Computed values

orthorhombic thallium erbium telluride (TlEr3Te2) (Immm, #71), neutral Tl monovacancy (V_{Tl}) by r²SCAN+rVV10 (remark: 4f moments left out) -> change in total cell magnetization due to one vacancy 0.00 Bohr magnetons
orthorhombic intermetallic BaSrBi3 (Pnna, #52) by r²SCAN+rVV10 -> elastic shear modulus 17 GPa, Young's modulus 45 GPa
hexagonal barium lead oxide (BaPb3O4) (P-62c, #190) by G0W0 from r²SCAN (with r²SCAN's spin-orbit coupling added) -> computed spin-orbit-corrected G0W0 minimum direct gap 3.19 eV, computed Eg,dir − Eg (G0W0+SOC) 0.00 eV
rhombohedral ScSbS3 (0001) surface (R-3m, #166) by r²SCAN+D4 -> valence band maximum below the vacuum level 6.75 eV
orthorhombic intermetallic CaIrCu (0 0 1) surface (Imma, #74) by DFT (r2SCAN) -> surface energy 1.27 J m⁻²
Ti3SnO8 (Immm) by DFT (r2SCAN) -> compression modulus 228 GPa
orthorhombic intermetallic CaPtCd (Pnma, #62) by DFT (r2SCAN) -> mass per unit volume 8.72 g/cm^3, energy above the convex hull of competing phases -19 meV per atom, cohesive energy (E_coh) 3.74 eV/atom, DOS at EF 0.34 per eV per atom
hexagonal CsCdNO3Br2 (P63/mmc, #194) by r²SCAN+rVV10 -> mass per unit volume 3.76 g/cm^3, energy above the convex hull of competing phases 46 meV per atom, cohesive energy (E_coh) 3.36 eV/atom
orthorhombic lanthanum germanide (LaGe) (Pnma, #62) by DFT (r2SCAN) (remark: the magnetic order is undecided) -> net magnetic moment μ 0.00 Bohr magnetons per atom
HfCoAl2 (Cmcm) by DFT (r2SCAN) -> surface energy γ of the lowest-energy face in its most stable termination 1.88 J m⁻²
monoclinic CsAs3O8 (C2/c, #15) by r²SCAN+rVV10 -> mass per unit volume 4.64 g/cm^3, energy above the convex hull of competing phases -56 meV per atom, cohesive energy (E_coh) 4.24 eV/atom
orthorhombic ordered GeSe0.5S0.5 (Pmc21, #26), Li-for-Ge substitution (Li_{Ge}) by a hydrogen-like model (on r²SCAN+rVV10's band mass) (remark: a hydrogen-like estimate) -> acceptor level above the VBM 0.05 eV, distance of the deepest charge transition level from the closer band edge 0.05 eV